Simulation summary

HSE06 gives a magnesium atom occupying a carbon lattice site in 4H-SiC in P63mc, No. 186 (Wyckoff 2a site, 4-fold coordinated by Si, mean neighbour distance 1.89 Å) a distance from the Mg atom to its nearest neighbour, C (charge 0) of 2.09 Å and a displacement of the Mg atom from the lattice site (charge 0) of 1.35 Å.